{"compound": "aqueous Si-N acid hydrolysis of SiF3-NHSi(OH)3 (SiN cluster model) with H3O⁺", "system": "plus 3 explicit H2O, etchant conc. 1 M, proceeding associatively", "method": "LC-ωPBE-D3(BJ)/SMD//B3LYP-D4", "remark": "this method missed its lab check", "Gibbs energy of the third intermediate relative to the separated reactants (adduct, 25 °C) [kJ/mol]": 7.3, "Gibbs energy of the fourth transition state relative to the separated reactants (Si-N breaks, 25 °C) [kJ/mol]": 30.7, "Gibbs energy of the product complex relative to the separated reactants (25 °C) [kJ/mol]": -23.4}
{"compound": "the aqueous cleavage of the B-N bond of B(NH2)2-NHB(NH2)2 (a cluster model of boron nitride) by water (helped by H3PO4)", "system": "3 further explicit waters, etchant at 1 mol/L, associative path", "method": "PBE0-D3(BJ)/SMD//B3LYP-D4", "remark": "this method missed its lab check", "Gibbs energy of the third intermediate relative to the separated reactants (adduct, 25 °C) [kJ/mol]": -65.3, "Gibbs energy of the fourth transition state relative to the separated reactants (3 H transfers, 25 °C) [kJ/mol]": -1.2, "Gibbs energy of the fourth intermediate relative to the separated reactants (adduct, 25 °C) [kJ/mol]": -48.8, "Gibbs energy of the fifth transition state relative to the separated reactants (B-N breaks, 25 °C) [kJ/mol]": -5.4, "Gibbs energy of the product complex relative to the separated reactants (25 °C) [kJ/mol]": -87.6}
{"compound": "the aqueous cleavage of the Si-O bond of SiF3-OSi(OH)3 (a cluster model of SiO2) by water", "system": "2 further explicit waters, in pure water, associative path", "method": "DLPNO-CCSD(T)/CBS//B3LYP-D4 plus ωB97M-V/SMD solvation", "remark": "this method missed its lab check", "Gibbs energy of the third intermediate relative to the separated reactants (adduct, 25 °C) [kJ/mol]": 37.1, "Gibbs energy of the fourth transition state relative to the separated reactants (Si-O breaks, 25 °C) [kJ/mol]": 44.4, "Gibbs energy of the product complex relative to the separated reactants (25 °C) [kJ/mol]": 24.1}
{"compound": "H2O2-mediated Si–O bond scission in the SiO2 model cluster SiF3-OSiH3 in water without cleavage of the etchant's O–O bond", "system": "plus 3 explicit H2O, etchant conc. 1 M, proceeding associatively", "method": "DLPNO-CCSD(T)/CBS//B3LYP-D4 plus ωB97M-V/SMD solvation", "remark": "this method missed its lab check", "Gibbs energy of the third intermediate relative to the separated reactants (adduct, 25 °C) [kJ/mol]": 62.6, "Gibbs energy of the fourth transition state relative to the separated reactants (Si-O breaks, 25 °C) [kJ/mol]": 74.8, "Gibbs energy of the product complex relative to the separated reactants (25 °C) [kJ/mol]": 61.0}
{"compound": "Sc silicate Sc-O scission by H2O2(aq) (cluster model Sc(OH)2(H2O)-OSi(OH)3, no O-O scission)", "system": "extra explicit waters: 3, etchant: 1 M, path: new group binds to the metal first", "method": "r²SCAN-D4/SMD//B3LYP-D4", "remark": "this method missed its lab check; includes the metal's uptake of water; the metal may hold too few waters; forms with a further bridge, which can be much lower, were left out", "Gibbs energy of the third intermediate relative to the separated reactants (with the bond whole and a new group other than water on the metal, 25 °C) [kJ/mol]": -41.4, "Gibbs energy of the fourth transition state relative to the separated reactants (Sc-O breaks, 25 °C) [kJ/mol]": -28.3, "Gibbs energy of the product complex relative to the separated reactants (25 °C) [kJ/mol]": -53.0}
{"compound": "Si–N bond cleavage in water of the SiON model cluster Si(OSiH3)2(NH2)–NHSiH3 by HF2⁻ accompanied by NH4⁺", "system": "3 extra explicit H2O, [preassociated etchant] = 1 M, associative mechanism", "method": "PBE0-D3(BJ)/SMD//B3LYP-D4", "remark": "this method missed its lab check", "Gibbs energy of the third intermediate relative to the separated reactants (adduct, 25 °C) [kJ/mol]": -20.1, "Gibbs energy of the fourth transition state relative to the separated reactants (Si-N breaks, 25 °C) [kJ/mol]": 3.4, "Gibbs energy of the product complex relative to the separated reactants (25 °C) [kJ/mol]": -43.5}
{"compound": "reaction of the HF2⁻ anion with ScF2(H2O)–OSc(OH)2(H2O) (model compound for Sc2O3) that cleaves the Sc–O linkage in water", "system": "extra explicit waters: 3, etchant: 1 M, path: new group binds to the metal first", "method": "r²SCAN-D4/SMD//B3LYP-D4", "remark": "this method missed its lab check; includes the metal's uptake of water; the metal may hold too few waters; forms with a further bridge, which can be much lower, were left out", "Gibbs energy of the third intermediate relative to the separated reactants (with the bond whole and a new group other than water on the metal, 25 °C) [kJ/mol]": -118.6, "Gibbs energy of the fourth transition state relative to the separated reactants (Sc-O breaks, 25 °C) [kJ/mol]": -108.3, "Gibbs energy of the product complex relative to the separated reactants (25 °C) [kJ/mol]": -131.0}
{"compound": "Al–As bond cleavage in Al(OH)2(H2O)-AsH2 (a cluster model of AlAs) by H3PO4 in aqueous solution", "system": "extra explicit waters: 3, etchant: 1 M, path: new group binds to the metal first", "method": "ωB97M-V/SMD//B3LYP-D4", "remark": "this method missed its lab check; includes the metal's uptake of water; the metal may hold too few waters", "Gibbs energy of the third intermediate relative to the separated reactants (with the bond whole and a new group other than water on the metal, 25 °C) [kJ/mol]": -68.1, "Gibbs energy of the product complex relative to the separated reactants (25 °C) [kJ/mol]": -114.7}
{"compound": "H3PO4-assisted hydrolysis of the Si–O bond in the SiO2 cluster model Si(OH)F2-OSi(OH)3 in aqueous solution", "system": "plus 3 explicit H2O, etchant conc. 1 M, proceeding associatively", "method": "ωB97M-V/C-PCM//B3LYP-D4", "remark": "this method missed its lab check", "Gibbs energy of the third intermediate relative to the separated reactants (adduct, 25 °C) [kJ/mol]": 37.9}